DFT results

We ran r2SCAN on TiVNiBe [F$\bar{4}$3m, #216] and found that its magnetic moment is 0.8 μB/atom. We ran HSE06 on HgGa$_4$Sb$_4$Se [R3m, #160] and found that its computed band gap is 0.5 eV.